Simulation summary

[r2SCAN+rVV10] lithium lanthanum selenide LiLa3Se4 (#65): average volume per atom = 27.1 A^3/atom
[r2SCAN+rVV10] gold indium antimonide Au4InSb3 (#65): average volume per atom = 22.7 A^3/atom
[r²SCAN] titanium gallium oxide Ti6Ga2O (#225): average volume per atom = 14.7 A^3/atom
[r2SCAN+rVV10] LiZn3GaS5 (P1): average volume per atom = 19.5 A^3/atom
[r2SCAN+rVV10] potassium tantalum oxide K3Ta7O19 (#176): average volume per atom = 12.3 A^3/atom
[r2SCAN+rVV10] calcium silver indium selenide CaAgInSe3 (#8): average volume per atom = 29.9 A^3/atom
[r²SCAN] rubidium palladium fluoride Rb3Pd4F12 (#229): average volume per atom = 15.9 A^3/atom
[r2SCAN+rVV10] LiAlGeTe4 (#82): average volume per atom = 31.0 A^3/atom